Crystal  Symmetry  Case  Theory  Remark  Result
Cu (copper)  Fm3̄m  ledge along [11̄2] on the (110)-oriented surface, unreconstructed monatomic step, vicinal (11 9 1̄) surface, terrace width 10.3 Å, averaged over Cu atoms with coordination number 7 (cutoff 3.03 Å)  DFT-PBEsol  -  atomic shift from the bulk-truncated position perpendicular to the vicinal plane (positive toward the vacuum) -0.09 Å; mean bond strain with respect to the bulk crystal -1.8 %; εd − EF (occupied states only) -2.38 eV
rutile-based superlattice of TiO₂ and GeO₂ layered parallel to the (110) plane  -  1 and 3 cation planes in turn, stress-free, space group Pmmm, the ideal rutile cell's axes a ≤ b  PBEsol on r²SCAN+rVV10 geometries  this method missed its lab check  ε∞,aa 4.97; high-frequency dielectric constant along b 4.97; optical permittivity ε∞ along c 5.69